Calculated properties

TlBeInF4 (P21/m) by r2SCAN => electron density of states mass 2.1 m_e, effective density of conduction states at 300 K 7.4e+19 per cm³, distance to the next conduction band 0.27 eV, hole mass 0.65 m_e, hole density of states mass 1.2 m_e, effective density of valence states at 300 K 3.5e+19 per cm³
Ba5Bi2O10 (Cc, No. 9) by r2SCAN => electrons per atom (filled shells, O 2p) 5.2, band centre from the valence band top (filled shells, O 2p) -1.85 eV
RbGdP4O12 (P2_1/c, No. 14), 155Gd Mössbauer resonance by r2SCAN => isomer shift against a source in SmPd3 (Gd) 0.61 mm/s, quadrupole coupling (Gd) 4.59 mm/s, field gradient Vzz (Gd) 10.4 ×10²¹ V/m², field gradient's asymmetry (Gd) 0.89
La2IrAl3 (R-3m, No. 166) by r2SCAN => resistivity times mean free path along worst axis 23.6 ×10⁻¹⁶ Ω m²
FeCl3F4 (P-1, No. 2) by HSE06 => calculated band gap 0.00 eV
SrIr3Ge7 (R-3c, No. 167) by r2SCAN => field gradient Vzz (Sr) 3.61 ×10²¹ V/m², field gradient's asymmetry (Sr) 0.00, quadrupole coupling size (Sr) 26.6 MHz, highest NQR line (Sr) 4.44 MHz
Cu2HfTeSe2 (C2/m) by r2SCAN => band centre from the valence band top (filled shells, Te 5p) -2.83 eV, electrons per atom (filled shells, Se 4p) 4.7, band centre from the valence band top (filled shells, Se 4p) -3.69 eV
Ba3Ag2Zn (P4/mmm, No. 123) by r2SCAN => nearest neighbours (Ba–Zn) 3.52 Å, nearest neighbours (Ba–Ag) 3.54 Å
Ca3Ga3TaSi2O14 (P321) by r2SCAN => field gradient Vzz (Ca) -1.86 ×10²¹ V/m², field gradient's asymmetry (Ca) 0.52, quadrupole coupling size (Ca) 1.84 MHz, highest NQR line (Ca) 0.383 MHz, field gradient Vzz (Ga) -5.02 ×10²¹ V/m², field gradient's asymmetry (Ga) 0.12
Ra2CaC6O6N6 (R-3, No. 148) by r2SCAN => nearest neighbours (C–O) 1.29 Å, nearest neighbours (C–N) 1.35 Å, nearest neighbours (Ca–O) 2.35 Å, nearest neighbours (Ra–N) 2.94 Å
Ba4YCu3O9 (Pm-3n, No. 223) by r2SCAN (remark: metallic, and in good metals electrons carry most of the heat) => bulk over shear modulus 2.05, longitudinal sound speed 5.61 km/s, transverse sound speed 3.05 km/s, mean sound speed 3.40 km/s, Debye temperature 407 K, minimum lattice thermal conductivity 1.1 W/(m K)
Li3GaSiO5 (Pna2_1, No. 33) by r2SCAN => distance to the next valence band 0.00 eV